{"formula": "orthorhombic Nb₇B₆C₃", "sg": "Cmmm", "xc": "r²SCAN", "average Nb Bader charge [e]": 1.52, "average B Bader charge [e]": -0.84, "average C Bader charge [e]": -1.85}
{"formula": "cubic LiNbRuSn", "sg": "F-43m", "xc": "HSE06", "calculated VBM–CBM gap [eV]": 1.00}
{"formula": "trigonal Ti₃TeS₅", "sg": "P3m1", "xc": "r2SCAN+rVV10", "formation enthalpy [eV/atom]": -1.40}
{"formula": "monoclinic Ti₂Ta₂Mo₃", "sg": "C2/m", "xc": "r²SCAN", "absorption cross section per particle volume (C_abs/V) for a small sphere immersed in water, 400 to 700 nm [μm²/μm³]": 11, "absorption cross section per particle volume (C_abs/V) for a small sphere immersed in water, 700 to 1350 nm [μm²/μm³]": 3.9}
{"formula": "monoclinic HgSnGeO₅", "sg": "C2/c", "xc": "HSE06", "calculated direct band gap [eV]": 2.94, "calculated Eg^SOC [eV]": 2.68, "calculated SOC-corrected minimum direct gap [eV]": 2.89}
{"formula": "Ti4ZnGaN2", "sg": "P-6m2", "xc": "r²SCAN", "CIELAB lightness L*": 77, "CIELAB a*": -3, "b* coordinate in CIELAB colour space": 0.00, "CIELAB chroma C*": 3}
{"formula": "hexagonal Zr₃NiIr₂Al₃", "sg": "P-62m", "xc": "r²SCAN", "modulus of rigidity [GPa]": 68.9, "elastic modulus [GPa]": 182, "Poisson's ratio σ": 0.32, "mass density [g/cm^3]": 8.75, "hydrostatic bulk modulus [GPa]": 167, "universal anisotropy factor AU": 1.6}
{"formula": "PrCu2Ge2", "sg": "I4/mmm", "xc": "r²SCAN", "width of the hyperbolic region [eV]": 0.00, "mean ε2 over 800–2500 nm (interband only, no Drude term)": 20}
{"formula": "Au4Sn2BiSb", "sg": "I4/mmm", "xc": "HSE06", "calculated VBM–CBM gap [eV]": 0.00}
{"formula": "CdI2-type TiCl2", "sg": "P-3m1", "xc": "r2SCAN+U+rVV10", "effective mass of electrons in the (001) plane [m_0]": 4.7, "electron effective mass along c [m_0]": 15}
{"formula": "monoclinic NaNpP₂O₇", "sg": "C2", "xc": "r2SCAN+U", "EFG Vzz (Na) [×10²¹ V/m²]": 1.40, "asymmetry parameter η of the Na EFG tensor": 0.17, "absolute value of the nuclear quadrupole coupling constant of sodium [MHz]": 3.51, "highest pure quadrupole resonance frequency of sodium [MHz]": 1.77, "EFG Vzz (P) [×10²¹ V/m²]": 6.06, "asymmetry parameter η of the P EFG tensor": 0.08}
{"formula": "cubic Cu₃Bi", "sg": "Pm-3m", "xc": "r²SCAN", "imaginary part of the interband dielectric function at 3 eV": 14, "imaginary part of the interband dielectric function at 5 eV": 6.3}
{"formula": "tetragonal FeCoPt", "sg": "I4mm", "xc": "r²SCAN", "magnetisation μ0M [T]": 1.64, "spin polarization of the density of states at the Fermi level [%]": -58}
{"formula": "monoclinic FrMnSe₂", "sg": "C2/c", "xc": "r2SCAN+rVV10", "electron effective mass along c [m_0]": 0.67, "electron effective mass along b [m_0]": 12, "electron effective mass perpendicular to the bc plane [m_0]": 19}
{"formula": "orthorhombic LaInGe", "sg": "Cmcm", "xc": "r²SCAN", "imaginary part of the interband dielectric function at 0.5 eV": 38, "imaginary part of the interband dielectric function at 0.75 eV": 20, "imaginary part of the interband dielectric function at 1 eV": 18, "imaginary part of the interband dielectric function at 1.25 eV": 17, "imaginary part of the interband dielectric function at 1.5 eV": 22, "imaginary part of the interband dielectric function at 2 eV": 20}
{"formula": "triclinic CsPuHCl₆", "sg": "P1", "xc": "r2SCAN+rVV10 shifted to the HSE06 gap", "long-wavelength refractive index": 1.72, "electronic contribution to the dielectric constant": 2.95, "index of refraction at 589 nm": 1.76, "Δn (long-wavelength limit)": 0.100, "refractive-index anisotropy at 589 nm": 0.110, "photon energy at which the direct absorption coefficient reaches 1 μm⁻¹ [eV]": 2.78}